Compound & Functional & Remark & Permeation barrier from the physisorbed state [eV] \\
\hline
He/V_C-graphene (one He atom, single vacancy, free-standing sheet) & RPBE-D3(0) on r2SCAN+rVV10 geometries & r2SCAN+rVV10 missed its lab check on the few such cases measured; assumes that the spin changes freely; partly strain, at r2SCAN+rVV10's lattice constant & 3.59 \\
one Ne atom on free-standing monolayer h-BN with a triangular nine-atom hole (six B and three N) whose 9 rim atoms each carry one H & RPBE-D3(0) on r2SCAN+rVV10 geometries & r2SCAN+rVV10 missed its lab check on the few such cases measured; partly strain, at r2SCAN+rVV10's lattice constant & 0.029 \\
one HF molecule on free-standing nanoporous graphene (one C6 ring removed, 6 pore-edge C atoms replaced by O) & HSE06-D3(BJ) on r2SCAN+rVV10 geometries & r2SCAN+rVV10 missed its lab check on the few such cases measured; partly strain, at r2SCAN+rVV10's lattice constant & 0.168 \\
one CO2 molecule on free-standing monolayer h-BN with a triangular nine-atom hole (six B and three N) whose 9 rim atoms each carry one H & HSE06-D3(BJ) on r2SCAN+rVV10 geometries & r2SCAN+rVV10 missed its lab check on the few such cases measured; partly strain, at r2SCAN+rVV10's lattice constant & 0.261 \\